| crystal | space group | system | theory | remark | result |
|---|---|---|---|---|---|
| hydroxylated m-ZrO₂(-111) with 4.5 bridging OH/nm² | - | reaction Mo(PhEt)2 → Mo(PhEt)* + PhEt (Mo(PhEt)2 = bis(ethylbenzene)molybdenum), supercell area of 1.33 nm² | HSE06-D3(BJ)//r2SCAN+rVV10 | r2SCAN+rVV10 missed its lab check on barriers; a higher saddle may lie on the way; a lower path may exist | activation barrier (from the adsorbed state) 1.66 eV; transition-state energy (relative to the separated reactants) 0.23 eV |
| a-InGaZnO (In:Ga:Zn = 2:1:1) | - | Zn atom (neighbours O at 1.92, 1.96, 1.99 and 2.20 Å; H at 1.69 Å; nearest metal Zn at 2.73 Å; 1.69 Å from the defect) at interstitial H (charge -1; as H on metal; nearest metals Zn at 1.7 Å, In at 1.9 Å, In at 2.6 Å, Zn at 2.7 Å and In at 3.0 Å) | DFT (r2SCAN) | such values missed their lab check; a learned potential made the glass; usually not the lowest form at this charge | quadrupole coupling C_Q of ⁶⁷Zn 17.1 MHz; field-gradient asymmetry η 0.20 |
| β-Si₃N₄(0001) termination carrying 6.0 NH₂ + 6.0 NH per nm² | - | C atom (bonded to 3 H and C; one of 4 alike) of intact adsorbed Hf(OEt)4, areal coverage of 0.67 per square nanometer | HSE06 ΔSCF on r2SCAN+rVV10 geometries | not checked against measurements | core-level C 1s binding-energy shift (relative to C bonded to 3 H and C in gaseous Hf(OEt)4) -1.17 eV |
| loss of one I atom from adsorbed Al(C₂H₅)I₂ to the surface, forming Al(C₂H₅)I* and I*, on Al-terminated CuAl₂(001) (θ phase) | - | - | rev-vdW-DF2 | this method missed its lab check | activation barrier from the adsorbed reactant 0.18 eV; energy of the transition state relative to the gas-phase reactant -1.81 eV |
| the gas-phase dissociative electron attachment e⁻ + SFBr → SF⁻ + Br | - | - | PBE0-D3(BJ)//ωB97X-D3(BJ) | not checked against measurements | thermochemical threshold energy at 0 K 0.22 eV |
| Al₀.₂₅Ga₀.₇₅N capped with SiO₂ on its polar surfaces | - | O atom (bonded to 2 Si at 1.61 to 1.67 Å with an angle of 148°; 1.2 Å into the amorphous SiO2 from the interface at the N face (000-1) of Al0.25Ga0.75N) in a stack | HSE06 ΔSCF | atoms' shifts narrowly missed their lab check; one small model of the interface | core-level O 1s binding-energy shift (relative to the mean line inside the amorphous SiO2) -0.12 eV |
| Ge(110), with one H on each top Ge atom | - | band of the Ge-H stretch of GeH bonded to three Ge (12 modes per cell), 1.4 nm² cell | r2SCAN+rVV10 | - | harmonic wavenumber of the band's lowest mode 2042 cm-1; harmonic wavenumber of the band's highest mode 2065 cm-1 |
| one Cu atom on free-standing monolayer 1T-PtSe2 with one Pt vacancy | - | where it lands from above | r2SCAN+rVV10 | the spin state depends on the k-mesh | Hirshfeld moment of Cu 0.09 μB; net spin moment 1 μB |
| Si dangling bond (O_3≡Si•) near the nitrided SiO₂/Si(001) interface | - | distance from interface 1 into the amorphous SiO₂: 5.9 Å | TASK | one site in one model; the same calculation in HSE06 missed its lab check | effective correlation energy U (charge 0) 1.97 eV |
| isolated Ir atom on a suspended pristine 1T-PtS₂ monolayer | - | adsorption site, 48-atom periodic sheet | HSE06+rVV10 on r2SCAN+rVV10 geometries | - | highest filled level relative to the vacuum (on the atom's side) -5.83 eV; lowest empty level relative to the vacuum (on the atom's side) -4.85 eV |
| clean Si-Co-Si trilayer-terminated CoSi₂(111) | - | C atom (bonded to 3 H and C) of intact adsorbed acetic acid, areal coverage of 0.91 per square nanometer | r2SCAN on r2SCAN+rVV10 geometries | at best metastable, as a reacted form is lower; the hole is probably overscreened in this small cell; a charge-transfer final state, so the main line may lie higher | Bader charge of C (with the core hole, counting its charge) -1.11 e; adsorbate's gain of Bader electrons with the core hole (which overstates the charge transfer) 0.61 |
| D023 HfAl₃ | - | - | RPBE//rev-vdW-DF2 | - | harmonic enthalpy of formation at 298 K -0.384 eV/atom |
| interstitial F in amorphous Ga-Zn oxide (Ga:Zn = 1:5) | - | at a site where it rests at charge -1 as a fluoride ion, with F bonded to Zn at 1.95 Å, Zn at 2.08 Å, Fermi level at the conduction band minimum, against ½F2 | DD-PBE0 | a learned potential made the glass; not checked against measurements; one site in one model | formation energy (charge -1) -4.35 eV |
| C diffusion along the coincidence interface of Rh(111) with Si-terminated 3C-SiC(111) | - | commensurate 4:3 interface supercell, rotated 30°, SiC strained 0.7%/0.7% | DFT (PBEsol) | the same calculation in r2SCAN missed its lab check; an idealized interface | energy of the substitutional C above the most stable state of C there 1.47 eV; energy of the interstitial C above the most stable state of C there 0.00 eV |
| La₂O₃ (amorphous) | - | reaction La-O + HF → La-F + H-O of one molecule with one La-O bond, lowest of all such bonds tested | r2SCAN+rVV10 | this method missed its lab check on reaction energies; a learned potential made the glass; the search is unsure in glasses with a metal; the attacked bond doesn't fully break | reaction energy (from the free gas and the empty glass, negative if favourable) -3.21 eV |
| the gas-phase dissociation AsHEt → AsEt + H | - | - | B2GP-PLYP-D3(BJ)//ωB97X-D3(BJ) | not checked against measurements | bond dissociation energy at 0 K 2.83 eV |
| first intermediate in the aqueous cleavage of the Si-Si bond of SiH(OSiH3)2-SiH3 (a cluster model of silicon's native oxide) by HF | - | 3 further explicit waters, etchant at 1 mol/L, associative path; at this point: adduct | B3LYP-D4/C-PCM | - | Si-Si distance (bond to the leaving group) 2.356 Å; Si-F distance (new bond) 1.762 Å; angle between the new bond and the bond to the leaving group 88 degrees |
| a-InGaO (In:Ga = 1:5) | - | Ga atom (neighbours O at 1.91, 1.93, 2.00 and 2.10 Å; H at 1.57 Å; nearest metal Ga at 3.09 Å; 1.57 Å from the defect) at an O vacancy holding one H (charge -1; as H on metal; the missing O was bonded to 1 In and 2 Ga; nearest metals Ga at 1.9 Å, In at 2.0 Å, Ga at 2.4 Å, Ga at 3.4 Å and Ga at 3.6 Å) | LAK ΔSCF on r2SCAN geometries | not checked against measurements; a learned potential made the glass; metals trap two of the electrons, and in HSE06 such forms are almost never as stable as charge +1; without the cell's charged background, about 0.2 eV higher per unit of positive charge | core-level Ga 2p binding-energy shift (relative to its element's mean in the defect-free film) -0.16 eV |
| ScSi | Cmcm | Si-on-Sc antisite | RPBE + dilute-defect thermodynamics with r2SCAN vibrations | not checked against measurements | log10 of the equilibrium concentration per lattice site at 400 °C (stoichiometric crystal) -17.8; log10 of the equilibrium concentration per lattice site at 400 °C (0.2 at.% excess Sc) -40.7; log10 of the equilibrium concentration per lattice site at 400 °C (0.2 at.% excess Si) -2.7 |
| reaction NbH3Cp2* → NbH2Cp2* + H* on Si-terminated NbSi2(10-12) | - | - | rev-vdW-DF2 | the surface itself rearranges | Nb-H distance in the transition state (breaking bond) 2.72 Å; magnitude of the transition state's imaginary frequency (rigid slab) 564 cm-1; net Bader charge on the adsorbate in the transition state -1.16 e; zero-point correction to the forward barrier -0.11 eV |
| ordered Ga₀.₁₂₅Al₀.₈₇₅N | Cm | substitutional Hf impurity at the Al site, ordered alloy, Wyckoff position 4b, coordinated by 4 N at an average distance of 1.89 Å | DD-RSH-CAM | a charge may not be stable; a lower state may be missing; a further charge may be stable; this method missed its lab check | lowest stable charge -2 e |
| compacted SiO₂ glass | - | one HF molecule, diffusion bottleneck of a single cell, in an Si10O10 ring, centered 2.1 Å from the closest atom of the guest-free glass, closest contact d(H–O) = 1.61 Å | PBE0-D3(BJ) on r2SCAN+rVV10 geometries | not checked against measurements; the glass is a bond-switching model | barrier to permeation (highest point of the easiest path through the glass, relative to the free gas) 0.37 eV; barrier to diffusion (highest point of the easiest path through the glass, relative to the lowest site) 0.78 eV |
| amorphous SiOCN containing 11 atomic percent hydrogen (modeled as Si₄₀O₄₀N₁₈C₁₀H₁₄) | - | reaction Si-O + HF → Si-F + H-O of one molecule with one Si-O bond, at the TS geometry for scission of a representative 1.62 Å bond in a 120° Si–O–Si linkage, attacked Si attached to 3 O and 1 N, leaving-group O to 2 Si | r2SCAN+rVV10 | the glass is a bond-switching model; the attacked bond doesn't fully break; a higher saddle may lie on the way | imaginary wavenumber with the rest of the glass held still 265 cm-1; distance from the attacked Si to the leaving O 1.74 Å; distance from the attacked Si to the molecule's F 2.02 Å; distance from the molecule's F to the transferred H 1.38 Å; distance from the leaving O to the transferred H 1.06 Å |
| free-standing wz-ZnO(10-10) (bulk space group P6_3mc, thickness of 6 cation layers) | - | uncapped, biaxial strain: +2% | r2SCAN+rVV10 | not checked against measurements | mean bond length of O bound to 3 cations (at the surface) 1.89 Å; mean Bader charge of O bound to 3 cations (at the surface) -1.23 e; mean bond length of O bound to 4 cations (at the surface) 1.97 Å; mean Bader charge of O bound to 4 cations (at the surface) -1.25 e |